* trigonal Sb2Se6Sn3 (P-31m), +1.5% [11-20]/[0001] shear strain: r2SCAN calculated band gap 0.00 eV
* BaCaSn2O6 (P4/mmm): HSE06 calculated band gap 3.07 eV